With DFT (PBE), we obtain for AuCuInSn in P3m1 (remark: doubtful: it includes the strain energy of another functional's geometry) an energy relative to the composition-weighted average of AuCuSn$_{2}$ and AuCuIn$_{2}$ in their P$\bar{3}$m1 forms of -8.543 meV/atom.
Calculations on SnIn$_{3}$Cu$_{2}$Au$_{2}$ in P3m1, no. 156 with DFT-LDA (remark: doubtful: it includes the strain energy of another functional's geometry) yield an energy relative to the composition-weighted average of AuCuSn$_{2}$ and AuCuIn$_{2}$ in their P$\bar{3}$m1 forms of -3.754 meV/atom.